{"formula": "(101)-oriented CsHg2 surface", "sg": "Imma", "xc": "DFT-r2SCAN", "remark": "on (101), O next to Cs, H to Cs and Hg", "barrier to splitting adsorbed H2O in r2SCAN [eV]": 1.41, "barrier to splitting gaseous H2O in r2SCAN [eV]": 0.93, "transition-state energy for splitting H2O in r2SCAN [eV]": 0.93}
{"formula": "CaCoPt5Sb", "sg": "P4/mmm", "case": "(112) surface", "xc": "DFT-r2SCAN", "remark": "on (112), O next to Ca, H to Pt", "barrier to splitting adsorbed H2O in r2SCAN [eV]": 0.68, "transition-state energy for splitting H2O in r2SCAN [eV]": -0.13}
{"formula": "Hf8C3N4", "sg": "C2/m", "case": "(001) surface", "xc": "DFT-r2SCAN", "remark": "on the Hf4CN3 side of (001), O next to Hf, H to C and Hf", "barrier to splitting adsorbed H2O in r2SCAN [eV]": 0.15, "transition-state energy for splitting H2O in r2SCAN [eV]": -0.64}
{"formula": "(0001)-oriented SnVO2 surface", "sg": "R-3m", "xc": "DFT-r2SCAN", "remark": "on (0001), next to Sn", "barrier to splitting adsorbed H2O in r2SCAN [eV]": 1.49, "barrier to splitting gaseous H2O in r2SCAN [eV]": 0.94, "transition-state energy for splitting H2O in r2SCAN [eV]": 0.94}
{"formula": "(111)-oriented NiPt surface", "sg": "Fd-3m", "xc": "DFT-r2SCAN", "remark": "on the Ni3Pt side of (111), O next to Ni, H to Pt", "barrier to splitting adsorbed H2O in r2SCAN [eV]": 0.40, "transition-state energy for splitting H2O in r2SCAN [eV]": -0.16, "energy of H2O's fragments side by side in r2SCAN [eV]": -1.48}
{"formula": "(011)-oriented Pt4Cu2ZnAl surface", "sg": "Cmmm", "xc": "DFT-r2SCAN", "remark": "on (011), O next to Al, H to Pt", "barrier to splitting adsorbed H2O in r2SCAN [eV]": 0.45, "transition-state energy for splitting H2O in r2SCAN [eV]": -0.23}
{"formula": "(0001)-oriented Ni3Cu2 surface", "sg": "R-3m", "xc": "DFT-r2SCAN", "remark": "on (0001), next to Cu", "barrier to splitting adsorbed H2O in r2SCAN [eV]": 1.26, "barrier to splitting gaseous H2O in r2SCAN [eV]": 1.00, "energy of H2O's fragments side by side in r2SCAN [eV]": 0.12, "transition-state energy for splitting H2O in r2SCAN [eV]": 1.00}
{"formula": "(0001)-oriented Co3Ru surface", "sg": "P-6m2", "xc": "DFT-r2SCAN", "remark": "on the Co side of (0001), next to Co", "barrier to splitting adsorbed H2O in r2SCAN [eV]": 0.82, "barrier to splitting gaseous H2O in r2SCAN [eV]": 0.45, "energy of H2O's fragments side by side in r2SCAN [eV]": -1.18, "transition-state energy for splitting H2O in r2SCAN [eV]": 0.45}
{"formula": "(0001)-oriented Nb3C2As surface", "sg": "P63/mmc", "xc": "DFT-r2SCAN", "remark": "on (0001), O next to Nb, H to As", "barrier to splitting adsorbed H2O in r2SCAN [eV]": 0.91, "transition-state energy for splitting H2O in r2SCAN [eV]": -0.53}
{"formula": "(110)-oriented Ni5Ge surface", "sg": "Cmme", "xc": "DFT-r2SCAN", "remark": "on (110), next to Ni", "barrier to splitting adsorbed H2O in r2SCAN [eV]": 0.91, "barrier to splitting gaseous H2O in r2SCAN [eV]": 0.43, "energy of H2O's fragments side by side in r2SCAN [eV]": -1.02, "transition-state energy for splitting H2O in r2SCAN [eV]": 0.43}
{"formula": "(30-1)-oriented Cu2GaS3 surface", "sg": "Cc", "xc": "DFT-r2SCAN", "remark": "on the second side of (30−1), nearest to Ga and S", "barrier to splitting adsorbed H2O in r2SCAN [eV]": 0.74, "transition-state energy for splitting H2O in r2SCAN [eV]": -0.24, "energy of H2O's fragments side by side in r2SCAN [eV]": -0.30}
{"formula": "Ir3Si", "sg": "Cmcm", "case": "(131) surface", "xc": "DFT-r2SCAN", "remark": "on (131), O nearest to Si, H to Ir", "barrier to splitting adsorbed H2O in r2SCAN [eV]": 0.31, "transition-state energy for splitting H2O in r2SCAN [eV]": -0.31}
{"formula": "(112)-oriented ordered Co3Ge0.5Si0.5 surface", "sg": "P4/mmm", "xc": "DFT-r2SCAN", "remark": "on (112), next to Co", "barrier to splitting adsorbed H2O in r2SCAN [eV]": 0.79, "barrier to splitting gaseous H2O in r2SCAN [eV]": 0.37, "energy of H2O's fragments side by side in r2SCAN [eV]": -1.04, "transition-state energy for splitting H2O in r2SCAN [eV]": 0.37}
{"formula": "(12-31)-oriented Nb2Fe9Ni3P7 surface", "sg": "P-6", "xc": "DFT-r2SCAN", "remark": "on the FeP2 side of (12−31), next to Fe and Nb", "barrier to splitting adsorbed H2O in r2SCAN [eV]": 0.47, "transition-state energy for splitting H2O in r2SCAN [eV]": -0.38, "energy of H2O's fragments side by side in r2SCAN [eV]": -2.05}
{"formula": "(111)-oriented NiIr7 surface", "sg": "Fm-3m", "xc": "DFT-r2SCAN", "remark": "on the NiIr3 side of (111), next to Ir", "barrier to splitting adsorbed H2O in r2SCAN [eV]": 0.78, "barrier to splitting gaseous H2O in r2SCAN [eV]": 0.32, "energy of H2O's fragments side by side in r2SCAN [eV]": -0.25, "transition-state energy for splitting H2O in r2SCAN [eV]": 0.32}
{"formula": "(111)-oriented Bi3Se2S2 surface", "sg": "C2/m", "xc": "DFT-r2SCAN", "remark": "on the BiSeS side of (111), O next to Bi, H to S", "barrier to splitting adsorbed H2O in r2SCAN [eV]": 0.51, "energy of H2O's fragments side by side in r2SCAN [eV]": 0.06, "transition-state energy for splitting H2O in r2SCAN [eV]": 0.08}